First-principles data

Q: What does HSE06-D3(BJ)//r2SCAN+rVV10 give for the etch step (*Si)3SiF + HF(g) + HF(g) → (*Si)2SiF2 + *SiH + HF(g) (HF breaking the Si-Si back bond, with a second HF as the proton's relay) on Si(111) whose top-layer Si atoms each carry one H (1.15 nm² supercell) (remark: r2SCAN+rVV10 missed its lab check on barriers)?
A: The activation barrier (from the adsorbed state) is 2.14 eV, the transition-state energy (relative to the separated reactants) is 1.49 eV and the reverse barrier (from the adsorbed products) is 2.14 eV.

Q: What does optB88-vdW//r2SCAN+rVV10 give for the reaction N-H* + Hf(NEtMe)4 → N-Hf(NEtMe)3* + HNEtMe (Hf(NEtMe)4 = tetrakis(ethylmethylamido)hafnium) at a full inhibitor layer of butanal (bound by butanal → C4H8O*; 0.9 per nm²) on NH2/NH-terminated amorphous Si3N4 (4.3 NH2/nm², 4.3 NH/nm²) (surface cell area 1.16 nm²) (remark: not checked against measurements; crowded by its periodic images; its edge-sharing tetrahedra may be unusually reactive; one patch of a glass that a learned potential made; the slab has a lower form)?
A: The activation barrier (from the adsorbed state) is 0.70 eV.

Task: estimate the r2SCAN+rVV10 result for the reaction O-H* + Mo(C6H6)2 → O-Mo(C6H6)(C6H6·H)* at a full inhibitor layer of bis(dimethylamino)dimethylsilane (bound by SiMe2(NMe2)2 + H* → SiC4H12N* + C2H7N; 2.1 per nm²), less one molecule per cell, on amorphous SiO2 with 4.1 OH per nm² (1.45 nm² cell) (remark: not checked against measurements; a spectator ligand has slipped on or left its metal; one patch of a glass that a learned potential made; the reference layer relaxed to a lower form; the slab has a lower form).
Answer: activation barrier (from the adsorbed state) 2.03 eV

Q: What does r2SCAN+rVV10 give for the reaction H* + H* → H2(g) (recombinative desorption) at neighbouring atoms of two dimers in one row (Ge-H and Ge-H) on H-covered Si(001)-2×1, with its top three layers of Ge (2.36 nm² supercell) (remark: this method missed its lab check on barriers; no saddle was found)?
A: The activation barrier is 1.69 eV.

Q: What does r2SCAN+rVV10 give for the reaction O-H* + Hf(NEt2)4 → O-Hf(NEt2)3* + HNEt2 (first ligand exchange) on hydroxylated α-Al2O3(0001) surface (15.3 bridging OH nm⁻²) (1.37 nm² supercell) (remark: this method missed its lab check on barriers; a higher saddle may lie on the way)?
A: The activation barrier (from the adsorbed state) is 0.71 eV, the transition-state energy (relative to the separated reactants) is -0.51 eV and the reverse barrier (from the adsorbed products) is 0.01 eV.

Q: What does r2SCAN+rVV10 give for the reaction O-H* + MoOF4 → O-MoF4(OH)* on a-MoO3 with 4.1 OH/nm² (Mo native oxide model) (surface cell area 1.46 nm²) (remark: this method missed its lab check on barriers; from a constrained structure, not a true saddle; one patch of a glass that a learned potential made)?
A: The activation barrier (from the adsorbed state) is 0.94 eV and the transition-state energy (relative to the separated reactants) is -0.13 eV.

Task: estimate the rev-vdW-DF2//r2SCAN+rVV10 result for the reaction C3H9Si* + H2 → C3H10Si + H* at a full inhibitor layer of (dimethylamino)trimethylsilane (bound by SiMe3(NMe2) + H* → SiC3H9* + C2H7N; 2.5 per nm²) on a-HfO2 with a surface OH coverage of 6.7 per nm² (surface cell area 1.19 nm²) (remark: r2SCAN+rVV10 missed its lab check on layers' densities and losses; one patch of a glass that a learned potential made).
Answer: activation barrier (from the adsorbed state) 2.41 eV, transition-state energy (relative to the separated reactants) 2.28 eV, reaction energy (from the separated reactants to the adsorbed products) 0.80 eV, reaction energy (from the separated reactants to the separated products) 1.23 eV and desorption energy of the gaseous product 0.44 eV

Q: What does HSE06-D3(BJ)//r2SCAN+rVV10 give for the etch step (*Ge)2(*GeH)GeH + HBr(g) → (*Ge)2GeHBr + *GeH2 (HBr breaking the Ge-Ge dimer bond) on H-terminated Ge(100)-(2×1) (one H per dimer atom) (cell area 1.28 nm²) (remark: r2SCAN+rVV10 missed its lab check on barriers; a lower path may exist)?
A: The activation barrier (from the adsorbed state) is 1.25 eV, the transition-state energy (relative to the separated reactants) is 1.03 eV, the reverse barrier is 1.82 eV and the overall barrier (largest rise from any state to a later one) is 1.25 eV.